When Zr2TaNbGe2 (Immm) is calculated with r2SCAN+SOC, the DOS near E_F (about ±0.4 eV) is 0.488 states/eV per atom.

We ran r2SCAN+D3(BJ) on BaSrCa3O5 (Cm) and found that its average ε_∞ is 3.649 and its long-wavelength index of refraction (isotropic average) is 1.910.

When InBPSb (R3m) (-1% uniaxial deformation along [0001]) is calculated with PBEsol, the cell volume per atom is 21 A^3/atom.

We ran r2SCAN+D3(BJ) on Bi2Sb2SeTe5 (C2/m) and found that its electron effective mass is 0.11 m0.

When TaWSi2 (Amm2) is calculated with PBEsol, the cell volume per atom is 15 A^3/atom.

When SrCaSn2Te2S2 (P2/m) is calculated with r2SCAN+SOC, the cell volume per atom is 30 A^3/atom.

When MgCdZnTe3 (Cm) is calculated with PET-OMat-S (machine-learned potential), the cell volume per atom is 33 A^3/atom.

We ran PET-OMAD-S+D3(BJ) (machine-learned potential) on InGa5BAs7 (R3m) and found that its modulus of rigidity (Hill average) is 35.51 GPa, its VRH Young's modulus is 91.62 GPa, its elastic stiffness c11 is 122.3 GPa, its elastic stiffness c12 is 48.46 GPa, its elastic stiffness c13 is 40.33 GPa and its elastic stiffness c33 is 153.3 GPa.

We ran PET-OMat-S (machine-learned potential) on NaLi2LaBi2 (P-3m1) and found that its elastic stiffness c44 is 27.58 GPa, its ν (Hill average) is 0.189, its polycrystalline longitudinal sound velocity is 3.270 km/s, its S-wave velocity of the polycrystalline material is 2.026 km/s and its Debye temperature derived from elastic moduli is 223.6 K.

We ran PBEsol on Sr3Ca3CoCu2Al3 (Cm) (at 2 gigapascals) and found that its DOS near E_F (about ±0.4 eV) is 0.860 states/eV per atom.

We ran PBEsol on vacancy-ordered double perovskite Cs2SnBr6 (Fm-3m) and found that its cell volume per atom is 35 A^3/atom.

We ran HSE06+D3(BJ) on Bi4Se4I3Br (Cm) and found that its electron effective mass is 0.24 m0.

When BaSrGa (F-43m) is calculated with HISS, the calculated VBM–CBM gap is 0.0 eV.

When Ti2MoVN4 (P3m1) is calculated with PBEsol, the B_0 is 318 GPa.

We ran r2SCAN on BaIrZn3 (I4mm) and found that its E_form is -0.2 eV/atom.

When Cd4SSe2Te (P-4m2) is calculated with WC, the calculated E_g (direct) is 0.337 eV.